Simulation summary

According to HISS+SOC, Be2Zn (Fd-3m) has a D(E) averaged from about 0.2 eV below to about 0.2 eV above E_F of 0.095 states/eV per atom.